| Crystal | Case | Method | Remark | Bader charge on the attacked Si atom [e] | Bader charge on the leaving N atom [e] | Bader charge q of the O from the incoming molecule [e] | Bader effective charge of the H atom that undergoes transfer [e] |
|---|---|---|---|---|---|---|---|
| hydrogenated amorphous SiCN with 39 atomic percent hydrogen (simulated as Si36N22C28H54) | reaction Si-N + H2O → Si-OH + H-N of one molecule with one Si-N bond, at one 1.72 Å bond picked as typical, with the attacked Si bonded to 3 N and 1 C, and the leaving N to 1 H and 2 Si at angles of 118° and 128° to the bond, at the transition state | r2SCAN+rVV10 | the glass is a bond-switching model; other bonds change too; leaves out any barrier to the bond's final parting | 3.02 | -1.84 | -1.42 | 0.53 |